Calculated properties

rev-vdW-DF2 run on Ru(cyclo[C(CH2CH2)CHCHCHCHCH]) on O-precovered Ru(10-15), O coverage 13.3 nm⁻², simulation cell of 1.35 nm² in the surface plane (remark: the layer rearranges into a higher form than its reference, and a lower one may exist; the search may have missed a lower arrangement of the layer) finished: net QTAIM charge on the adsorbate = 1.19 e, change in work function due to adsorption = -1.13 eV, harmonic ν_max of the adsorbate = 3104 cm-1
PBEsol (partly with r²SCAN force constants) + T-matrix run on c-BAs, P interstitial defect, net charge +1 e (remark: not checked against measurements; from a small supercell, whose images affect the defect strongly) finished: ν_res, lowest resonant scattering frequency of phonons, sharp or broad, from phase shifts = 1.9 THz
r2SCAN run on Ni2Si [Pnma], Mo on Ni's site, the lowest of the inequivalent sites, rich limits set by the pure elements or spontaneous vacancies, ignoring other compounds (remark: not checked against measurements) finished: solution energy of Mo under Ni-rich conditions, relative to bulk Mo = 1.01 eV, solution energy of Mo under Si-rich conditions, relative to bulk Mo = 0.22 eV
HSE06 run on SiO2 on the polar faces of 4H-SiC (model 3), C atom (bonded to 1 P at 1.81 Å and 3 Si at 1.89 to 2.03 Å; bonded to the added P; 1.3 Å into the 4H-SiC from the interface at the Si face (0001) of 4H-SiC) at a Si dangling bond (backed by three C) with P in place of the Si (charge +1; spin moment 1 μB; 0.8 Å into the 4H-SiC from the interface at the Si face (0001) of 4H-SiC) in a stack (remark: one small model of the interface) finished: IAO atomic charge of carbon in the electronic ground state = -0.94 e
r²SCAN ΔSCF run on orthorhombic Hf0.5Zr0.5O2 between TiN(111) electrodes with 5.6 more O per nm², Hf atom (bonded to 6 O at 2.00 to 2.34 Å and 1 Cl at 2.62 Å; bonded to the added Cl; 2.9 Å into the orthorhombic Hf0.5Zr0.5O2 from the electrode's outer plane that the polarization points towards) at interstitial Cl (1.5 Å into the orthorhombic Hf0.5Zr0.5O2 from the electrode's outer plane that the polarization points towards) in a stack (remark: atoms' shifts narrowly missed their lab check; one small model of the interface; the oxide has a head-to-head domain wall; includes a wider rearrangement of the stack; atoms move off their sites; a final state screened by an electron from the metal, up to 1 eV under the poorly screened one; the oxide's binding energies are probably too high) finished: Hf 4f chemical shift with respect to HfF4 vapour (solid's binding energy from the Fermi level, vapour's from the vacuum level) = -8.24 eV
HSE06 run on ordered In0.25Al0.75P [P-43m], Cd-for-Al substitution, atomically ordered alloy (remark: a charge may not be stable; not checked against measurements) finished: zero-phonon transition energy for electron capture by the q = 0 defect = 2.09 eV, d_FC (electron capture, initial charge state 0) = 0.17 eV, average vibrational quantum for electron capture by a centre of charge 0 = 34 meV, Huang–Rhys factor S (lower bound, electron capture, q = 0) = 4.9, classical NMP barrier (e⁻ capture, initial charge state 0) = 5.51 eV, emission peak energy for radiative electron capture in charge state 0 = 1.92 eV
binary-encounter-Bethe (BEB) theory on G0W0 levels//ωB97X-D3(BJ) run on gaseous AuCl(PH3), name: chloro(phosphine)gold (remark: not checked against measurements) finished: total electron impact ionisation cross-section at 10 eV = 0.0837 Å², total electron impact ionisation cross-section at 12 eV = 0.997 Å², total electron impact ionisation cross-section at 15 eV = 3.12 Å², total electron impact ionisation cross-section at 20 eV = 6.66 Å², total electron impact ionisation cross-section at 30 eV = 11.3 Å², total electron impact ionisation cross-section at 50 eV = 14.7 Å²
LAK on r²SCAN geometries run on bulk CdTe (F-43m) in which 1.56% of the cadmium sites are occupied by aluminum (impurity density 2.3×10²⁰ cm⁻³), non-SOC calculation, ordered array of charge-neutral dopants, undoped r2SCAN+rVV10 cell parameters (remark: the same calculation in HSE06 missed its lab check) finished: calculated electron-induced band gap change in the pristine host (jellium model, equal carrier density) = -0.002 eV, increase in the absorption threshold energy on adding the same number of electrons to the undoped host in jellium = 0.818 eV, electron optical effective mass (undoped host, same electron concentration, jellium background) = 0.276 m₀, unscreened Drude plasma energy with the dopants replaced by jellium at the same free-electron density = 1.06 eV